Computed values

Formula	Space group	Method	Remark	Hole conductivity effective mass (directional harmonic mean) [m0]
K4Na4Si3GeAs8	C2	DFT-PBEsol	doubtful	1.317